Relaxed structures from a DFT study of RhCl3 adsorbed on Si-terminated MnP-type RhSi(011) (axes b < a < c) precovered with 12.6 Si per nm²

They can include metastable forms and reference structures, such as a clean host or a free molecule. Learned potentials proposed many of the starting structures, and made any amorphous part.

A slab (Cl3Rh49Si68), relaxed in rev-vdW-DF2 with the first 48 atoms held:
120
Lattice="13.2151 0 0 -5.5688 11.9845 0 0 0 25" pbc="T T F"
Si 12.645 1.027 6
Si 5.431 1.414 6
Si 7.949 4.023 6
Si 0.735 4.41 6
Si 3.253 7.019 6
Si 9.255 7.406 6
Si -1.443 10.016 6
Si 4.559 10.403 6
Rh 10.353 0.718 6.726
Rh 1.421 2.201 6.726
Rh 5.657 3.714 6.726
Rh 9.94 5.197 6.726
Rh 0.961 6.71 6.726
Rh 5.244 8.194 6.726
Rh -3.735 9.707 6.726
Rh 0.548 11.19 6.726
Rh 3.475 0.243 6.992
Rh 7.711 1.756 6.992
Rh -1.221 3.239 6.992
Rh 3.015 4.752 6.992
Rh 7.298 6.235 6.992
Rh -1.681 7.748 6.992
Rh 2.602 9.231 6.992
Rh 6.838 10.744 6.992
Si 3.701 2.543 7.718
Si 9.702 2.93 7.718
Si -0.995 5.539 7.718
Si 5.006 5.926 7.718
Si 7.524 8.535 7.718
Si 0.31 8.922 7.718
Si 2.828 11.531 7.718
Si -4.386 11.918 7.718
Si 0.161 2.173 8.795
Si 6.162 2.559 8.795
Si 8.68 5.169 8.795
Si 1.466 5.556 8.795
Si 3.984 8.165 8.795
Si -3.23 8.552 8.795
Si -0.712 11.161 8.795
Si 5.289 11.548 8.795
Rh 6.848 0.35 9.521
Rh 11.084 1.863 9.521
Rh 2.152 3.346 9.521
Rh 6.388 4.859 9.521
Rh -2.544 6.343 9.521
Rh 1.692 7.856 9.521
Rh 5.975 9.339 9.521
Rh -3.004 10.852 9.521
Rh 3.35 10.4 9.744
Rh 4.211 1.393 9.783
Rh 8.464 2.93 9.812
Rh -0.482 4.401 9.801
Rh 3.753 5.901 9.794
Rh 8.048 7.411 9.811
Rh -0.945 8.915 9.796
Rh 7.586 11.926 9.801
Si 9.12 0.705 10.547
Si 1.947 1.077 10.525
Si 4.466 3.687 10.489
Si 10.456 4.086 10.508
Si -0.28 6.712 10.521
Si 5.739 7.033 10.542
Si 8.258 9.721 10.477
Si 1.077 10.075 10.459
Si 4.729 9.473 11.542
Si 5.615 0.408 11.579
Si 11.627 0.833 11.601
Si 0.939 3.393 11.582
Si 6.951 3.797 11.645
Si 9.5 6.379 11.633
Si 2.283 6.802 11.577
Si -2.45 9.781 11.607
Rh 2.949 4.536 12.335
Rh 2.503 9.122 12.266
Rh 3.327 0.106 12.414
Rh 7.644 1.574 12.372
Rh -1.326 3.114 12.444
Rh 7.175 6.099 12.415
Rh 6.795 10.646 12.41
Rh -1.725 7.573 12.473
Rh -0.208 10.067 12.463
Rh 0.692 1.143 12.641
Rh 4.989 2.596 12.572
Rh 9.218 4.086 12.584
Rh 0.341 5.598 12.596
Rh 8.817 8.583 12.552
Rh 4.506 7.092 12.739
Rh 4.108 11.58 12.69
Si 6.506 8.351 12.853
Si 1.687 11.345 13.243
Si 2.672 2.372 13.348
Si 0.555 7.952 13.286
Si -4.107 10.877 13.335
Si 9.979 1.868 13.401
Si 5.26 4.877 13.368
Si -2.019 5.353 13.361
Si 2.002 5.277 14.333
Si -0.558 2.159 14.45
Si 6.453 1.556 14.514
Si 5.541 10.344 14.479
Si 2.525 8.162 14.554
Si 7.714 6.964 14.725
Si -2.021 11.442 14.768
Si 9.061 4.987 14.876
Si 3.197 10.382 14.861
Si 7.319 11.828 14.85
Si 8.521 2.688 15.014
Si -0.19 4.429 14.958
Si -1.803 7.822 14.955
Si -3.961 8.693 15.011
Si -0.382 9.786 14.987
Si 4.113 1.714 15.085
Si 5.482 7.859 15.062
Rh 3.585 6.451 15.537
Cl 5.532 4.597 15.565
Si 1.269 11.412 15.79
Si -2.038 5.63 15.925
Si -4.019 10.844 15.945
Cl 2.243 5.44 17.187
Cl 5.136 7.945 17.214

A slab (Cl3Rh49Si68), relaxed in rev-vdW-DF2 with the first 48 atoms held:
120
Lattice="13.2151 0 0 -5.5688 11.9845 0 0 0 25" pbc="T T F"
Si 12.645 1.027 6
Si 5.431 1.414 6
Si 7.949 4.023 6
Si 0.735 4.41 6
Si 3.253 7.019 6
Si 9.255 7.406 6
Si -1.443 10.016 6
Si 4.559 10.403 6
Rh 10.353 0.718 6.726
Rh 1.421 2.201 6.726
Rh 5.657 3.714 6.726
Rh 9.94 5.197 6.726
Rh 0.961 6.71 6.726
Rh 5.244 8.194 6.726
Rh -3.735 9.707 6.726
Rh 0.548 11.19 6.726
Rh 3.475 0.243 6.992
Rh 7.711 1.756 6.992
Rh -1.221 3.239 6.992
Rh 3.015 4.752 6.992
Rh 7.298 6.235 6.992
Rh -1.681 7.748 6.992
Rh 2.602 9.231 6.992
Rh 6.838 10.744 6.992
Si 3.701 2.543 7.718
Si 9.702 2.93 7.718
Si -0.995 5.539 7.718
Si 5.006 5.926 7.718
Si 7.524 8.535 7.718
Si 0.31 8.922 7.718
Si 2.828 11.531 7.718
Si -4.386 11.918 7.718
Si 0.161 2.173 8.795
Si 6.162 2.559 8.795
Si 8.68 5.169 8.795
Si 1.466 5.556 8.795
Si 3.984 8.165 8.795
Si -3.23 8.552 8.795
Si -0.712 11.161 8.795
Si 5.289 11.548 8.795
Rh 6.848 0.35 9.521
Rh 11.084 1.863 9.521
Rh 2.152 3.346 9.521
Rh 6.388 4.859 9.521
Rh -2.544 6.343 9.521
Rh 1.692 7.856 9.521
Rh 5.975 9.339 9.521
Rh -3.004 10.852 9.521
Rh 4.208 1.397 9.777
Rh 8.454 2.927 9.783
Rh -0.473 4.408 9.794
Rh 3.753 5.908 9.806
Rh 8.055 7.403 9.811
Rh -0.942 8.908 9.797
Rh 3.351 10.396 9.779
Rh 7.581 11.923 9.782
Si 8.238 9.731 10.444
Si 9.125 0.711 10.53
Si 1.937 1.088 10.525
Si 4.443 3.693 10.508
Si 10.451 4.084 10.491
Si 5.764 7.055 10.509
Si 1.074 10.066 10.473
Si -0.289 6.704 10.551
Si 5.602 0.401 11.561
Si 11.621 0.796 11.581
Si 0.961 3.413 11.612
Si 6.961 3.799 11.641
Si 2.255 6.779 11.578
Si 4.762 9.433 11.56
Si -2.436 9.775 11.592
Si 9.478 6.329 11.653
Rh 7.618 1.542 12.287
Rh -1.351 3.071 12.322
Rh 3.339 0.118 12.395
Rh 2.947 4.586 12.448
Rh -1.756 7.552 12.446
Rh 8.804 8.567 12.446
Rh 2.493 9.099 12.351
Rh 6.786 10.632 12.377
Rh 7.177 6.109 12.453
Rh -0.199 10.074 12.479
Rh 0.691 1.128 12.638
Rh 4.997 2.607 12.578
Rh 9.211 4.037 12.551
Rh 4.503 7.107 12.647
Rh 0.287 5.568 12.666
Rh 4.106 11.575 12.678
Si 6.515 8.367 13.066
Si 1.687 11.372 13.24
Si 2.663 2.368 13.344
Si 5.249 4.889 13.306
Si 0.525 7.928 13.274
Si -4.105 10.842 13.283
Si 10.026 1.856 13.44
Si -2.08 5.292 13.392
Si -0.627 2.161 14.406
Si 1.999 5.464 14.447
Si 6.528 1.589 14.505
Si 2.857 7.825 14.465
Si 5.533 10.444 14.463
Si 7.899 6.576 14.721
Si -1.957 11.298 14.687
Si 8.511 2.896 14.811
Si 3.151 10.203 14.75
Si 7.398 11.826 14.837
Si -1.781 7.784 14.947
Si -3.973 8.548 14.88
Si 4.142 1.584 14.996
Si -0.088 4.396 14.954
Si 5.188 7.944 15.015
Si -0.279 9.686 15.033
Cl 5.371 4.701 15.576
Si -1.917 5.582 15.818
Si 1.358 11.364 15.803
Si -3.971 10.678 15.875
Si 9.034 4.891 15.96
Rh 6.345 6.673 16.428
Cl 7.048 8.537 17.557
Cl 8.141 5.006 17.916
